Calculated properties

We ran r²SCAN+rVV10 on one N2 molecule on free-standing graphene with a six-atom hole (one ring) (at the transition state for passing through) (remark: a lower path may be missing; the gas bonds to the opening on its way, and may stay there; the molecule can also react with the sheet) and found that its highest harmonic vibrational frequency of the guest (sheet fixed) is 2112 cm^-1, its harmonic vib. freq. of the guest (2nd highest, frozen host) is 414 cm^-1, its harmonic frequency of the adsorbate's 3rd highest mode (substrate held fixed) is 223 cm^-1 and its ν‡ along the reaction coordinate (sheet held fixed) is 258 cm^-1.